At the r2SCAN level, GeSiC2 (R3m) (+1% uniaxial strain along [0001]) shows a lowest optical phonon at the zone centre (negative if imaginary) of 179.2 cm⁻¹, a mean lattice thermal conductivity at 300 K of 189.5 W/(m K), a lattice thermal conductivity across the c axis at 300 K of 217.6 W/(m K), a lattice thermal conductivity along the c axis at 300 K of 133.3 W/(m K) and a mean lattice thermal conductivity at 300 K with a single isotope of each element of 245.1 W/(m K).

At the LDA level, Ga4S4TeSe (Imm2) shows a formation energy of -0.68 eV per atom.